Calculated properties

EAM (force field) gives Cu₅Ti₃ (P4/mmm, #123) (remark: doubtful: it relaxed to a cell whose proportions differ from the given one's by over 8%) a bulk elastic modulus of 113 GPa.
HSE06+D3 predicts that CF4 (Cmc21) (at 2 GPa) has a calculated minimum direct band gap of 12.20 eV.
hybrid DFT (HSE06) gives Cu₄Ag₃InCo₂ (Amm2, #38) (remark: doubtful: it includes the strain energy of another functional's geometry) a ΔEf of 0.0 eV atom⁻¹.
DFT (r2SCAN) predicts that GeSnO4 (C2) (at 7.5 GPa) has a calculated VBM–CBM gap of 2.0 eV.